Calculated properties

Q: What does LAK ΔSCF on r2SCAN geometries give for a Ga atom (neighbours O at 1.87, 1.88 and 1.89 Å; H at 1.56 Å; nearest metal Ga at 2.97 Å; 1.56 Å from the defect) at an O vacancy holding one H (charge +1; as H on metal; the missing O was bonded to 1 In, 1 Ga and 2 Zn; nearest metals Ga at 1.7 Å, Zn at 2.1 Å, Zn at 2.3 Å, In at 2.8 Å and Ga at 3.5 Å) in amorphous oxide with a metal composition of In:Ga:Zn = 1:3:2 (remark: not checked against measurements; a learned potential made the glass; without the cell's charged background, about 0.2 eV higher per unit of positive charge)?
A: The Ga 2p BE shift vs. mean Ga BE of the defect-free film is 0.74 eV.

Task: estimate the DD-r2SCAN result for Rh_i in beta-Si3N4 (net spin 2 μB at charge +1 and 1 μB at charge 0) (remark: such barriers missed their lab check, and real ones can be far lower).
Answer: electron capture barrier from Marcus theory (initial charge state +1) 1.09 eV and hole capture barrier from Marcus theory (initial charge state 0) 2.13 eV

Task: estimate the one-shot HSE06 on r2SCAN+rVV10 orbitals and geometries result for a vacuum-separated HfO2 (001) slab containing 6 cation planes and constructed from the non-centrosymmetric orthorhombic structure (space group Pca2_1) (polar axis c, 1×2 cell, with 2 × (OH⁻ added on the positive face and H⁺ added on the negative face), doped with 1 Ta for Hf and 1 N for O per 52 Å² cell, dopants in the outermost cation layer at the polarization's positive face) (remark: the same calculation in r2SCAN+rVV10 missed its lab check; includes a lasting rearrangement of the host).
Answer: segregation energy from the film's middle (negative if favorable) -1.217 eV per Ta

Task: estimate the r2SCAN-D4//ωB97X-D3(BJ) result for gas-phase ligand exchange between BCl3 and SiH2I2 to form BCl2I and SiH2ClI (remark: not checked against measurements).
Answer: ΔHr(T = 298 K) 14.4 kJ mol⁻¹

Q: What does CCSD(T)//ωB97X-D3(BJ) give for the gas-phase ion-pair formation e⁻ + PCl2(OEt) → PCl(OEt)⁺ + Cl⁻ + e⁻ (remark: not checked against measurements)?
A: The 0 K thermochemical limit for the reaction is 7.34 eV.

Q: What does r2SCAN give for Ti on Ta's site in ferroelectric LiTaO3 (space group R3c) (remark: this charge state isn't settled)?
A: The Ti–O nearest-neighbour bond length for charge +3 is 1.78 Å, the Ti displacement from the ideal lattice site, charge state +3 is 0.61 Å, the Ti–O nearest-neighbour bond length for charge +2 is 1.80 Å, the Ti displacement from the ideal lattice site, charge state +2 is 0.39 Å, the Ti–O nearest-neighbour bond length for charge -2 is 1.93 Å and the Ti displacement from the ideal lattice site, charge state -2 is 0.05 Å.

Task: estimate the transition-state theory on rev-vdW-DF2//r2SCAN+rVV10 result for the reaction H2 → H* + H* on bare Mo(110) (1.12 nm² cell, gas at 10 Pa) (remark: r2SCAN+rVV10 missed its lab check on barriers; assumes that the H is carried off).
Answer: log10 of the net turnover frequency in s⁻¹ at 150 °C, neglecting competing reactions 5.3, log10 of the net turnover frequency in s⁻¹ at 250 °C, neglecting competing reactions 5.2, log10 of the net turnover frequency in s⁻¹ at 350 °C, neglecting competing reactions 5.1 and log10 of the net turnover frequency in s⁻¹ at 450 °C, neglecting competing reactions 5.1

Task: estimate the rev-vdW-DF2 result for the elementary step RhCl(CO)2* → Rh(CO)2* + Cl* on CO-covered Rh(111) with 7.9 preadsorbed CO per nm² (1.01 nm² cell) (remark: this method missed its lab check on clean surfaces' barriers; the barrier may be too high, as the path starts above the reactants' lowest state; the layer rearranges into a higher form than its reference, and a lower one may exist; any barrier to entering the layer is left out).
Answer: Ea,app (from the gas-phase reactant) -1.76 eV

Q: What does rev-vdW-DF2//r2SCAN+rVV10 give for the reaction O-H* + Ru(acac)3 → O-Ru(acac)2* + Hacac (Ru(acac)3 = tris(acetylacetonato)ruthenium) on OH-terminated a-MoO3 (4.1 OH/nm²) as a model for molybdenum native oxide (1.46 nm² cell) (remark: r2SCAN+rVV10 missed its lab check on barriers; an electron probably moves on adsorption; from a constrained structure, not a true saddle; one patch of a glass that a learned potential made; the adsorbed molecule is an ion)?
A: The activation energy Ea referenced to the adsorbed state is 0.94 eV.

Task: estimate the HSE06 on r2SCAN geometries result for an O atom (bonded to 1 In, 1 Ga and 2 Zn; 2.90 Å from the defect) at an O vacancy holding two H (charge 0; as two H on metals; the missing O was bonded to 4 In; nearest metals In at 2.1 Å, In at 2.2 Å, In at 2.6 Å, In at 2.6 Å and In at 3.3 Å) in amorphous oxide with a metal composition of In:Ga:Zn = 4:2:3 (remark: such values missed their lab check; a learned potential made the glass).
Answer: ¹⁷O C_Q -2.00 MHz

Task: estimate the r2SCAN with semicore states result for an O atom (bonded to 2 Ga and 1 Zn at 1.83 to 2.02 Å) in amorphous Ga-Zn oxide (Ga:Zn = 1:1) (defect-free, quenched sample 2) (remark: such values missed their lab check; a learned potential made the glass).
Answer: ¹⁷O C_Q 4.53 MHz

Q: What does ωB97M-V/C-PCM//B3LYP-D4 give for the aqueous cleavage of the Ga-P bond of Ga(OH)2(H2O)-PH2 (a cluster model of GaP) by OH⁻ (4 further explicit waters, etchant at 1 mol/L, hydrolysis) (remark: this method missed its lab check; the change with temperature is unreliable; the vibrations don't confirm a saddle; the metal has fewer neighbors than in many solids, so may react far more easily than its film; the metal may hold too few waters; ωB97M-V's barriers on metals are below measured ones)?
A: The log10 of the pseudo-first-order Eyring rate constant per bond in s⁻¹ at 80 °C and 1 mol/L etchant is -1.0.

Q: What does transition-state theory on r2SCAN+rVV10 give for the reaction MoCl5 → MoCl4* + Cl* at a full inhibitor layer of dichlorodimethylsilane (bound by SiMe2Cl2 → SiC2H6* + 2 Cl*; 2.0 per nm²), less one molecule per cell, on bare tungsten(110) (1.48 nm² cell, gas at 10 Pa) (remark: not checked against measurements; from a constrained structure, not a true saddle; the inhibitors move aside, over an unknown barrier; the product can fall back, so it assumes a further step that takes 1 s; with estimated vibrations)?
A: The log10 of the net turnover frequency in s⁻¹ at 250 °C, neglecting competing reactions is -2.0, the log10 of the net turnover frequency in s⁻¹ at 400 °C, neglecting competing reactions is -1.4 and the log10 of the net turnover frequency in s⁻¹ at 550 °C, neglecting competing reactions is -0.9.

Task: estimate the B2GP-PLYP-D3(BJ)//ωB97X-D3(BJ) result for the gas-phase dissociative electron attachment e⁻ + Li(MeCp) → Li⁻ + MeCp (remark: not checked against measurements).
Answer: 0 K thermochemical limit for the reaction 3.06 eV

Task: estimate the ωB97M(2)//PBE0-D3(BJ) result for the gas-phase reaction Nb(NtBu)(NEt2)3 + H2 → Nb(NtBu)H(NEt2)2 + HNEt2 (remark: not checked against measurements).
Answer: ΔH^‡ at 298 K for one step, referenced to isolated reactants 114.1 kJ mol⁻¹

Task: estimate the r2SCAN with semicore states result for a Ga atom (bonded to 4 O at 1.82 to 1.87 Å) (the lower in coupling of 2 such) in amorphous oxide with a metal composition of In:Ga:Zn = 1:2:1 (defect-free, quenched sample 4) (remark: such values missed their lab check; a learned potential made the glass).
Answer: ⁷¹Ga quadrupole coupling C_Q (eQV_zz/h) -19.1 MHz